| Crystal | Space group | Method | Static dielectric constant |
|---|---|---|---|
| beta-AgVO3 | Cm | HSE06 hybrid DFT | 13.2 |
| NbFeSb | F-43m | r2SCAN+rVV10 | 40.2 |
| K3Ta3O6(BO3)2 | P-62m | r2SCANh | 39.9 |
| CaCu3Sn4O12 (calcium copper tin oxide) | Im-3 | r2SCAN+U, with HSE06's ε∞ | 18.9 |
| VSbO5 | C2/c | r2SCAN+U | 10.1 |
| Sr9Cu2Zn4O14 (strontium copper zinc oxide) | C2/m | r2SCAN meta-GGA | 12.5 |
| CaLaMgTaO6 | P21 | r2SCANh | 21.7 |
| HfSi2O6 | C2/c | HSE06 hybrid DFT | 6.9 |